DFT results

Formula	Symmetry	Functional	Result
V12P7	P-6, No. 174	DFT (r2SCAN)	plasma frequency 1.34 eV; root-mean-square Fermi velocity 1.29 ×10⁵ m/s; ρλ 39.7 ×10⁻¹⁶ Ω m²; minimum plasma frequency 1.09 eV; highest plasma frequency ω_p in any direction 1.72 eV; electrical resistivity times electron mean free path (ρ·λ) for transport along the best axis 26.1 ×10⁻¹⁶ Ω m²
La5Ir3In2	I213	DFT (r2SCAN)	plasma frequency 1.69 eV; root-mean-square Fermi velocity 1.57 ×10⁵ m/s; ρλ 29.7 ×10⁻¹⁶ Ω m²
Ca2HfPt4Si3	P-4m2, No. 115	DFT (r2SCAN)	plasma frequency 3.49 eV; root-mean-square Fermi velocity 3.74 ×10⁵ m/s; ρλ 16.1 ×10⁻¹⁶ Ω m²; minimum plasma frequency 2.70 eV; highest plasma frequency ω_p in any direction 3.82 eV; electrical resistivity times electron mean free path (ρ·λ) for transport along the best axis 13.8 ×10⁻¹⁶ Ω m²
KCuZrTe2Se	Cmcm, No. 63	r2SCAN+rVV10	plasma frequency 0.33 eV; root-mean-square Fermi velocity 2.80 ×10⁵ m/s; minimum plasma frequency 0.12 eV; highest plasma frequency ω_p in any direction 0.54 eV; electrical resistivity times electron mean free path (ρ·λ) for transport along the best axis 571 ×10⁻¹⁶ Ω m²
Pd3InAl	P21/m	DFT (r2SCAN)	plasma frequency 5.28 eV; root-mean-square Fermi velocity 7.69 ×10⁵ m/s; ρλ 14.5 ×10⁻¹⁶ Ω m²; minimum plasma frequency 4.52 eV; highest plasma frequency ω_p in any direction 6.20 eV; electrical resistivity times electron mean free path (ρ·λ) for transport along the best axis 10.8 ×10⁻¹⁶ Ω m²
Hf3SiC	Cmcm, No. 63	DFT (r2SCAN)	plasma frequency 4.04 eV; root-mean-square Fermi velocity 4.66 ×10⁵ m/s; ρλ 14.7 ×10⁻¹⁶ Ω m²; minimum plasma frequency 3.21 eV; highest plasma frequency ω_p in any direction 5.28 eV; electrical resistivity times electron mean free path (ρ·λ) for transport along the best axis 8.75 ×10⁻¹⁶ Ω m²
AgInSe2	P3m1, No. 156	r2SCAN+rVV10	plasma frequency 1.13 eV; root-mean-square Fermi velocity 2.61 ×10⁵ m/s; ρλ 115 ×10⁻¹⁶ Ω m²; minimum plasma frequency 0.80 eV; highest plasma frequency ω_p in any direction 1.26 eV; electrical resistivity times electron mean free path (ρ·λ) for transport along the best axis 91.6 ×10⁻¹⁶ Ω m²
Rb3SrCe2S6	C2/m, No. 12	r2SCAN+rVV10	plasma frequency 0.12 eV; root-mean-square Fermi velocity 0.10 ×10⁵ m/s; ρλ 412 ×10⁻¹⁶ Ω m²; minimum plasma frequency 0.01 eV; highest plasma frequency ω_p in any direction 0.18 eV; electrical resistivity times electron mean free path (ρ·λ) for transport along the best axis 185 ×10⁻¹⁶ Ω m²